DFT results

HSE06 gives anatase TiO₂ (110) (5.3 Å film) an electron affinity χ of 3.83 eV. As measured, TiO2 (anatase, I41/amd) has an electron affinity of 3.9 eV.
HSE03 predicts that In₃AsS₃ (010) in Cm, no. 8 (4.0 Å film) (remark: doubtful) has an electron affinity χ of 4.13 eV.
r2SCAN+D3(BJ) gives MgSrGe (001) in Pnma, no. 62 (4.2 Å film) an electron affinity χ of 1.87 eV.
PBEsol gives GaCdNO (010) in Pca2₁, no. 29 (13.8 Å film) an electron affinity χ of 4.38 eV.
HSE06 predicts that BiNa₂Rb (010) in Pmmn, no. 59 (10.8 Å film) has an electron affinity χ of 2.43 eV.
r²SCAN predicts that PdRb₂SSe (100) in Imm2, no. 44 (3.7 Å film) has an electron affinity χ of 3.11 eV.
PBEsol+D3 predicts that In₄PAs₃ (100) in Pmn2₁, no. 31 (6.4 Å film) has an electron affinity χ of 4.57 eV.
r²SCAN predicts that IrNaS₂ (101̄0) in P3̄m1, no. 164 (6.3 Å film) has an electron affinity χ of 4.74 eV.
HSE06 predicts that GaIn₃NAs₃ (010) in Cm, no. 8 (8.1 Å film) has an electron affinity χ of 4.17 eV.
PBEsol predicts that ZnBeTe₂ (112̄0) in P3m1, no. 156 (4.1 Å film) has an electron affinity χ of 2.99 eV.
HSE06 predicts that RhNaRb₂Br₆ (112̄0) in P3̄m1, no. 164 (11.0 Å film) has an electron affinity χ of 3.98 eV.
HISS+SOC gives the (010) surface of Pb5Se3Te2 in Immm (9.4 Å film) an electron affinity χ of 4.44 eV.
PBEsol gives SnCd₂O₄ (110) in Pbam, no. 55 (9.7 Å film) an electron affinity χ of 5.11 eV.
r2SCAN+D3(BJ) predicts that the (100) surface of Ga2AlNP2 in I-4m2 (5.5 Å film) has an electron affinity χ of 4.64 eV.
r²SCAN predicts that the (010) surface of K3BiO4 in P-1 (12.3 Å film) has an electron affinity χ of 3.38 eV.
LDA gives the (001) surface of K2HgCl4 in C2/m (20.6 Å film) an electron affinity χ of 3.42 eV.
r²SCAN predicts that AlCuSe₂ (101) in P4₂/m, no. 84 (16.7 Å film) has an electron affinity χ of 3.46 eV.
rMS-RPBEl predicts that CsHS (101) in I4/m, no. 87 (12.0 Å film) has an electron affinity χ of 0.67 eV.
PBEsol predicts that the (100) surface of Be2HgZn3S6 in C2 (5.6 Å film) has an electron affinity χ of 3.97 eV.
r²SCAN gives MgCaS₂ (001) in Cmcm, no. 63 (10.9 Å film) an electron affinity χ of 1.66 eV.
HSE06 gives BiGdO₄ (001) in P2₁/c, no. 14 (3.9 Å film) an electron affinity χ of 5.71 eV.
mTASK gives Sb substituting for Nb in a sheet of NbOBr₂ (1 in 8) an electron affinity χ of 4.83 eV.
PBEsol gives Tl₂BeGeTe₄ (001) in I4̄2m, no. 121 (16.4 Å film) an electron affinity χ of 4.65 eV.
rVV10 gives a sheet of ZrHfS₃Se in C2/m, no. 12 (5 layers) an electron affinity χ of 5.42 eV.